Simulation summary

Calculations on a substitutional Cd impurity at the Zn site in tetragonal Zn2SeTe (P-4m2) (1 out of 16) with DFT-PBEsol yield a length of lattice vector a of 4.166 Å, a lattice constant c of 5.868 Å, an average bond length at the dopant site (4 nearest neighbors) of 2.694 Å and an atomic volume change ΔΩ/Ω0 of 1.356 %.
Calculations on a substitutional Nb impurity at the W site (site 2 of 2) in hexagonal W3Ta2N5 (P-6m2) (1 out of 12) with DFT-PBE yield a length of lattice vector a of 2.914 Å, a lattice constant c of 14.45 Å, an average bond length at the dopant site (6 nearest neighbors) of 2.248 Å and an atomic volume change ΔΩ/Ω0 of 0.209 %.
Calculations on a substitutional Sb impurity at the Mo site (site 1 of 3) in trigonal Mo3WS4Se4 (P3m1) (1 out of 9) with PBE+D3(BJ) yield a length of lattice vector a of 3.239 Å, a lattice constant c of 24.93 Å, an average bond length at the dopant site (6 nearest neighbors) of 2.711 Å and an atomic volume change ΔΩ/Ω0 of 1.941 %.
Calculations on heazlewoodite (nickel subsulfide) with DFT-PBEsol yield a length of lattice vector a of 5.640 Å, a lattice constant c of 7.008 Å, a mass density of 6.198 g cm⁻³, an average distance from each atom to its closest neighbor of 2.217 Å and a minimum nearest-neighbour distance of 2.217 Å. In the lab, Ni3S2 (R32) shows a = 5.73, c = 7.125 Å (heazlewoodite) and a density of 5.87 g/cm³.
Calculations on orthorhombic SnTiO4 (Pmn21) with DFT-PBEsol yield a length of lattice vector a of 3.074 Å, a b-axis lattice constant of 9.388 Å, a lattice constant c of 4.683 Å, a mass density of 5.665 g cm⁻³, an average distance from each atom to its closest neighbor of 1.988 Å and a minimum nearest-neighbour distance of 1.961 Å.
With DFT-PBE, we obtain for a thin (001)-oriented layer of Ag (silver) (with a thickness of about 10 Å) a length of lattice vector a of 2.932 Å, an average distance from each atom to its closest neighbor of 2.909 Å and a thickness d from the bottommost to the topmost atom of 8.226 Å.
Calculations on a substitutional Te impurity at the P site in trigonal MoP (molybdenum phosphide) (P3m1) (1 out of 18) with DFT (r2SCAN) yield a length of lattice vector a of 3.263 Å, a lattice constant c of 3.200 Å, an average bond length at the dopant site (6 nearest neighbors) of 2.600 Å and an atomic volume change ΔΩ/Ω0 of 2.192 %.
With DFT-PBEsol, we obtain for orthorhombic Sn2Na (Fmmm) a length of lattice vector a of 4.582 Å, a b-axis lattice constant of 5.221 Å, a lattice constant c of 13.49 Å, a mass density of 5.359 g cm⁻³, an average distance from each atom to its closest neighbor of 3.123 Å and a minimum nearest-neighbour distance of 3.033 Å.